DFT results

orthorhombic EuCu₄Ga intermetallic (Cmmm, orthorhombic) by r2SCAN → EFG tensor eigenvalue V_zz for Eu 8.41 ×10²¹ V/m², η_Q(Eu) 0.29, Eu quadrupolar coupling constant C_Q (absolute value) 184 MHz, Eu NQR frequency ν_NQR (highest line) 54.2 MHz, EFG tensor eigenvalue V_zz for Ga -1.68 ×10²¹ V/m², η_Q(Ga) 0.77